DFT results

Task: estimate the TM result for TlInSeBr6 in I-4.
Answer: formation energy -0.61 eV per atom

Task: estimate the OFR2 result for Ag4InBi3Sb4 in Pm (remark: doubtful: it relaxed to a cell whose proportions differ from the given one's by over 8%).
Answer: formation energy 0.12 eV per atom

Q: What does PET-MAD-S 1.6+D3(BJ) (machine-learned potential) give for In2Ga2STeSe2 in Pm?
A: The formation energy is -0.61 eV per atom.

Task: estimate the DFT (r2SCAN) result for Ti5Re3 in P4/mmm.
Answer: formation energy -0.35 eV per atom

Task: estimate the PET-OMAD-S (machine-learned potential) result for Zr4GaGeC2 in P-6m2.
Answer: formation energy -0.86 eV per atom

Q: What does AM05 give for ordered Cd0.4Zn0.6Te in I-4m2?
A: The formation energy is -0.28 eV per atom.

Q: What does DFT (PBEsol) give for AgAlS2 in P3m1?
A: The formation energy is -0.74 eV per atom.

Task: estimate the OFR2 result for HfNiPb in F-43m.
Answer: formation energy -0.41 eV per atom

Task: estimate the DFT (r2SCAN) result for ordered MnGe0.5Si0.5As2 in I-4 (remark: not the ground state).
Answer: formation energy -0.20 eV per atom

Task: estimate the hybrid DFT (HSE06) result for Cu2CdSiSe2Te2 in C2.
Answer: formation energy -0.41 eV per atom

Task: estimate the MACE-MPA-0 (machine-learned potential) result for ordered Mg0.5CdZn0.5SO in Pm.
Answer: formation energy -1.27 eV per atom

Q: What does DFT-LDA give for TaTiGe in I4/mmm (remark: doubtful: it includes the strain energy of another functional's geometry)?
A: The formation energy is -0.50 eV per atom.

Q: What does DFT (r2SCAN) give for Ta2Nb4C3N3 in P3m1?
A: The formation energy is -0.96 eV per atom.

Task: estimate the HSE06+D3(BJ) result for ordered Zr0.5Ti0.5SeTe in P2/m.
Answer: formation energy -1.15 eV per atom

Task: estimate the DFT (PBEsol) result for Ta5C2Ge2Sn in R3m.
Answer: formation energy 0.26 eV per atom

Q: What does DFT-LDA give for GaAl2BSb4 in Pm?
A: The formation energy is 0.09 eV per atom.

Q: What does hybrid DFT (HSE06) give for SrNiSn3 in I4mm?
A: The formation energy is -0.45 eV per atom.

Task: estimate the hybrid DFT (HSE06) result for TaWMoP3 in R3.
Answer: formation energy -0.74 eV per atom

Q: What does DFT (PBEsol) give for In3Ga2As2Bi3 in R3m?
A: The formation energy is -0.02 eV per atom.

Q: What does DFT (r2SCAN) give for K2TaSCl5 in I4mm?
A: The formation energy is -1.84 eV per atom.

Task: estimate the SG4 result for PbSi3 in C2/m (remark: doubtful: it includes the strain energy of another functional's geometry).
Answer: formation energy 0.32 eV per atom

Q: What does SOGGA give for SrCaCdAsSb in Cmc21?
A: The formation energy is -0.87 eV per atom.

Q: What does hybrid DFT (HSE06) give for YAgSe2 in Pmm2 (remark: doubtful: it includes the strain energy of another functional's geometry)?
A: The formation energy is -1.34 eV per atom.

Q: What does TPSS give for RbNaCdSe2 in I-4m2 (remark: doubtful: it includes the strain energy of another functional's geometry)?
A: The formation energy is -0.97 eV per atom.